AlCdHgPd (space group Pm) | PBE (remark: doubtful: it includes the strain energy of another functional's geometry) | ΔHf: -0.2 eV atom⁻¹
Fe2Co3PdNi2 (space group Pmmm) | PBEsol | unit-cell edge length a: 3.549 Å | lattice parameter b: 3.531 Å | cell length c: 7.132 Å | ρ_calc: 9.518 g/cm^3 | mean distance to the closest neighbouring atom: 2.464 Å | avg. distance from Pd to its 12 NNs: 2.549 Å
delafossite silver indium oxide (space group R-3m), O-site Cl, 1 in 14 | SevenNet-l3i5 (machine-learned potential) | substitution energy E_sub: 1.5 eV
GaInN3Sc (space group P3m1), Ga-site Zn, 1 in 4 | SevenNet-0 (machine-learned potential) | substitution energy E_sub: 1.6 eV
NbSe4W (space group C2/m), isolated sheet, 1 layer | r2SCAN | work function φ: 5.5 eV
beta-PbO (space group Pbcm), sheet, 1 layer | revPBE+D3(BJ) | electron affinity: 2.0 eV
Mg2ZnO3 (space group P-3m1) | PBEsol | atomic volume: 9 A^3/atom
SnSb2Te4, Tl substituting for Sn in a sheet, under +1% of biaxial strain in its plane, 1 in 4 | PBE+D3(BJ) | work function φ: 5.0 eV